{"formula": "Ni₈MnY₃", "sg": "R-3m", "xc": "r2SCAN", "smallest unscreened plasma frequency for any polarisation direction [eV]": 2.59, "maximum directional plasma frequency ωp,max [eV]": 2.61, "root-mean-square Fermi speed ⟨v_F²⟩^(1/2) [10⁵ m/s]": 2.15, "resistivity scaling figure of merit ρ0 × λ [10⁻¹⁶ Ω m²]": 18.9, "best-axis ρλ product [10⁻¹⁶ Ω m²]": 18.6, "ρλ along the worst axis [10⁻¹⁶ Ω m²]": 19.6}
{"formula": "Pt₃BiSe₅", "sg": "R3", "xc": "r2SCAN", "Se p contribution to the DOS at the Fermi level [%]": 64}
{"formula": "Ga₂ReGe", "sg": "P4₂nm", "xc": "PBE", "ΔHf [eV atom⁻¹]": -0.08}
{"formula": "Ga₂MnKAs", "sg": "P4/mmm", "xc": "r2SCAN", "ΔHf [eV atom⁻¹]": -0.41}
{"formula": "Fe₂Ca₃O₅", "sg": "Imm2", "xc": "r²SCAN+U", "largest atomic magnetic moment [μ_B]": 3.32, "spontaneous magnetization [T]": 0.00, "energy of the lowest non-ferromagnetic order relative to the ferromagnetic state [meV per magnetic atom]": -100.1}
{"formula": "KIrGe3", "sg": "I4mm", "xc": "r2SCAN", "density [g/cm3]": 7.28, "energy relative to competing phases [meV atom⁻¹]": 111, "cohesive energy [eV atom⁻¹]": 4.09, "density of states at the Fermi energy [per eV per atom]": 0.49}
{"formula": "Mn₂AgO₄", "sg": "P2/m", "case": "transition: Curie", "xc": "PBE+U linear response", "θCW (linear response) [K]": 224, "magnon bandwidth from linear-response theory [meV]": 75}
{"formula": "AlYBa₂Se₅", "sg": "P-1", "xc": "r²SCAN+rVV10", "cell volume per atom [Å3/atom]": 29.2}
{"formula": "RhPdBi4", "sg": "P4/mmm", "xc": "r2SCAN", "ΔHf [eV atom⁻¹]": -0.14}
{"formula": "Zn₂BaSb₂", "sg": "Pnma", "xc": "r2SCAN", "ΔHf [eV atom⁻¹]": -0.67}
{"formula": "MnVAs₂", "sg": "P-3m1", "xc": "r²SCAN+rVV10", "net spin moment [μ_B/atom]": 0.00}
{"formula": "TiScN₂", "sg": "R-3m", "xc": "the RPA on formation and cohesion (on PBE's orbitals)", "ΔEf^RPA [eV atom⁻¹]": -1.90, "cohesive energy in the random-phase approximation [eV atom⁻¹]": 6.33}